{"formula": "HfCr6Ga6", "sg": "Imm2, no. 44", "xc": "DFT-r2SCAN", "electron occupation of the 4p subshell per gallium atom": 2.3, "occupied Ga 4p band center relative to the Fermi level [eV]": -3.16}
{"formula": "Ba2Ti4O9F2", "sg": "C2/m, no. 12", "xc": "DFT-r2SCAN", "electron occupation of the 5p subshell per barium atom": 5.9, "mean energy of the filled barium 5p states measured from the valence band edge [eV]": -9.98, "electron occupation of the 3d subshell per titanium atom": 2.0, "mean energy of the filled titanium 3d states measured from the valence band edge [eV]": -2.97, "electron occupation of the 2p subshell per oxygen atom": 4.9, "mean energy of the filled oxygen 2p states measured from the valence band edge [eV]": -2.08}